orthorhombic Ca4ZnCu5Al2 [No. 38] by HSE06 -> calculated band gap 0.00 eV